DFT results

rVV10 gives Hf3S4Te2 [#12] a lattice constant a of 15.21 Å, a lattice constant b of 3.739 Å, a lattice constant c of 8.906 Å, a density of 6.321 g/cm³, a mean distance to the nearest neighbour of 2.617 Å and a β of the conventional cell of 107.6 °.
r2SCAN gives KRbBr2F2 [I4mm] a lattice constant a of 3.947 Å, a lattice constant c of 19.54 Å, a density of 3.518 g/cm³, a mean distance to the nearest neighbour of 2.511 Å and a mean distance from K to its 5 nearest neighbours of 2.753 Å.
r2SCAN predicts that F6MoSr [#87] (-2% uniaxial strain parallel to [110]) has a volume of 20 Å³/atom.
r2SCAN gives CuGa2La [#166] a lowest optical phonon at the zone centre (negative if imaginary) of 93.69 cm⁻¹, a resistivity from phonons at 300 K (in the basal plane) of 19.41 μΩ cm, a resistivity from phonons at 300 K (along c) of 43.16 μΩ cm, an electron-phonon coupling constant λ of 0.408 and an electrons' mean free path at 300 K of 7.030 nm.
r2SCAN+D3(BJ) predicts that Hf2S5SnTe [#1] (remark: without LO-TO splitting) has a top optical phonon of 323 cm-1.
HISS predicts that Ca2Pt3Rh [#166] has a calculated band gap of 0.0 eV.
LDA predicts that MoV [#221] has a volume of 14 Å³/atom.
r2SCAN+D3(BJ)-ATM gives BiCa2LaO6 [#12] (remark: without LO-TO splitting) a top optical phonon of 645 cm-1.
AM05 gives ScTiNO2 [I212121] a volume of 11 Å³/atom.
PBEsol predicts that ordered Sn0.25Si0.75 [#187] has a density of states within about 0.2 eV of the Fermi level of 0.122 states/eV per atom.
HSE06 gives InScAl3N5 [R3m] (-2.4% uniaxial strain along [0001]) a volume of 12 Å³/atom.
PBEsol gives Ba2CaCdSe4 [#10] a static permittivity of 21.
PBEsol gives Cs2La2SSe3 [P3m1] (+0.75% biaxial strain in the (0001) plane) a lowest optical phonon at the zone centre (negative if imaginary) of 31.77 cm⁻¹, a mean electronic relative permittivity of 5.339, a long-wavelength refractive index (mean over directions) of 2.311 and a birefringence (extraordinary less ordinary index) of -0.211.
PET-OMAD-S (machine-learned potential) predicts that ordered In0.5Ga0.5P0.5As0.5 [#156] (+1.6% (10-10) biaxial strain) has an energy relative to the unstrained cell of 4.631 meV/atom and a mean in-plane stress, positive in tension of 1.904 GPa.
PET-MAD-S 1.6 (machine-learned potential) gives KLiS2Zn [#119] a volume of 21 Å³/atom.
r2SCAN+rVV10+SOC gives Be3Hg5S6Se2 [P3m1] a volume of 22 Å³/atom.
AM05 gives RhNiCuSi [F-43m] a density of states within about 0.2 eV of the Fermi level of 0.531 states/eV per atom and a mean Fermi velocity of 4.554 10⁵ m/s.
rVV10 gives Hf3Se4Te2 [#12] (-3% (100) biaxial strain) a lowest optical phonon at the zone centre (negative if imaginary) of 46.44 cm⁻¹.
BEEF-vdW predicts that AsBeCs2PRb2 [#160] has a longitudinal speed of sound in a polycrystal of 2.533 km/s, a transverse speed of sound in a polycrystal of 1.300 km/s and an elastic Debye temperature of 124.8 K.
PBE0 predicts that ordered ZnS0.4Se0.2Te0.4 [#160] has a calculated band gap of 2.0 eV.
HSE06 gives Ga5N3As2 [R3m] (+1% biaxial strain in the (10-10) plane) an energy relative to the unstrained cell of 2.195 meV/atom and a mean in-plane stress, positive in tension of 2.448 GPa.
r2SCAN+D3(BJ)+SOC gives In4AlSb5 [I-4] (remark: doubtful: it includes the strain energy of another functional's geometry) an energy of formation of -0.2 eV/atom.
r2SCAN gives Ba2MgS3 [#71] a mean electron mass of 0.45 m_e.
HSE06+BSE gives Hf2SnGeO8 [Cmm2] a refractive index at 589 nm with excitons of 2.060.